Simulation summary

| Crystal | Space group | Case | observed | Functional | Remark | Result |
|---|---|---|---|---|---|---|
| RbFeSe2 | C2/c | - | ordered moment 2.66 μB (for Fe, moment perpendicular to chain) | rMGGAC | - | maximum spin magnetic moment on a single atom 3.464 Bohr magnetons |
| Hf$_{2}$MnNaF$_{11}$ | C2/m, monoclinic | - | - | r2SCAN meta-GGA | - | maximum spin magnetic moment on a single atom 4.650 Bohr magnetons |
| AlCr$_{3}$FeZnSe$_{8}$ | R3m, rhombohedral | - | - | HSE06 hybrid DFT | not the ground state | maximum spin magnetic moment on a single atom 3.503 Bohr magnetons |
| MnCuRbTe$_{2}$ | I$\bar{4}$m2, tetragonal | -1.2% uniaxial strain along [001] | - | SCAN+rVV10 | - | maximum spin magnetic moment on a single atom 4.284 Bohr magnetons; ΔE vs. the undeformed cell 0.402 meV/atom; applied uniaxial stress (σ > 0 for tension) -0.360 GPa |
| NpLi$_{4}$O$_{5}$ | I4/m, tetragonal | - | - | HSE06 hybrid DFT | - | maximum spin magnetic moment on a single atom 0.975 Bohr magnetons |
| Mn3FePb2F12 | C2 | - | - | DFT (PBEsol) | - | maximum spin magnetic moment on a single atom 4.336 Bohr magnetons |
| MnK$_{2}$GeF$_{6}$ | R$\bar{3}$, rhombohedral | spins 120° spiral | - | DFT (PBEsol) | - | maximum spin magnetic moment on a single atom 4.499 Bohr magnetons; relative total energy (ferromagnetic start = 0) -5.133 meV per Mn atom |
| CsMnFeCl6 | P312 | - | - | r2SCAN meta-GGA | not the ground state | maximum spin magnetic moment on a single atom 4.567 Bohr magnetons |
| ZnCoO2 | Pmmm | - | - | AM05 | - | maximum spin magnetic moment on a single atom 2.350 Bohr magnetons |
| MnRb$_{2}$Br$_{4}$ | Fmmm, orthorhombic | - | - | HSE06 hybrid DFT | - | maximum spin magnetic moment on a single atom 4.513 Bohr magnetons |
| SrCaFeGeO6 | I-4m2 | - | - | HSE06 hybrid DFT | - | maximum spin magnetic moment on a single atom 3.669 Bohr magnetons |
| MnBa$_{2}$B$_{2}$O$_{6}$ | C2/m, monoclinic | spins alternating (110) planes | - | HSE06 hybrid DFT | - | maximum spin magnetic moment on a single atom 4.596 Bohr magnetons |
| BaMnOsO6 | P312 | - | - | HSE06 hybrid DFT | doubtful | maximum spin magnetic moment on a single atom 2.572 Bohr magnetons |
| ZnCuAl4O8 | F-43m | at 8 GPa | - | N12-SX | - | maximum spin magnetic moment on a single atom 0.643 Bohr magnetons |
| AlCo$_{2}$V$_{3}$ | Fd$\bar{3}$m, cubic | - | - | DFT (PBE) | - | maximum spin magnetic moment on a single atom 0.280 Bohr magnetons |
| V$_{2}$PtSe$_{6}$ | C2/m, monoclinic | spins ferromagnetic | - | HSE06+D3(BJ) | - | maximum spin magnetic moment on a single atom 1.634 Bohr magnetons |
| PdFeSb | P4/nmm, tetragonal | spins up-down-up-down | - | DFT-LDA | - | maximum spin magnetic moment on a single atom 1.787 Bohr magnetons; total energy with respect to the ferromagnetically initialised state 160.0 meV per Fe atom |
| BiOsCa$_{2}$O$_{6}$ | R$\bar{3}$, rhombohedral | -3% biaxial strain in the (0001) plane | - | HSE06 hybrid DFT | - | maximum spin magnetic moment on a single atom 2.246 Bohr magnetons; median optical excitation energy 6.900 eV; ΔE vs. the undeformed cell 24.28 meV/atom; avg. in-plane stress (+ = tension) -9.307 GPa |
| HoAs$_{2}$O$_{4}$Cl | P4/mmm, tetragonal | - | - | LDA+U+SOC | - | maximum spin magnetic moment on a single atom 3.790 Bohr magnetons; maximum on-site orbital magnetic moment (absolute value) 5.023 Bohr magnetons |
| Al$_{8}$Cu$_{4}$Np | I4/mmm, tetragonal | +4.5% biaxial strain in the (001) plane | - | HSE06 hybrid DFT | doubtful: the result may have an error that comes from the set-up or the analysis | maximum spin magnetic moment on a single atom 3.781 Bohr magnetons |
| NpBr$_{3}$ (neptunium tribromide) | P6$_{3}$/m, hexagonal | +2.4% biaxial strain in the (0001) plane, other dimensions held | - | r2SCAN meta-GGA | - | maximum spin magnetic moment on a single atom 3.980 Bohr magnetons; ΔE vs. the undeformed cell 5.682 meV/atom; avg. in-plane stress (+ = tension) 1.274 GPa |
| NiLiC$_{2}$O$_{6}$ | R$\bar{3}$, rhombohedral | - | - | r2SCAN meta-GGA | doubtful: two programs disagree under PBEsol | maximum spin magnetic moment on a single atom 1.219 Bohr magnetons |
| O (oxygen) | P4$_{2}$/mnm, tetragonal | - | - | r²SCAN+SOC | - | maximum spin magnetic moment on a single atom 0.834 Bohr magnetons; maximum on-site orbital magnetic moment (absolute value) 0.001 Bohr magnetons |
| VCaRbI$_{2}$Cl$_{4}$ | C2, monoclinic | spins alternating (010) planes | - | DFT (PBEsol) | - | maximum spin magnetic moment on a single atom 1.845 Bohr magnetons; ΔE with respect to the FM-initialized state 9.79 meV per V atom |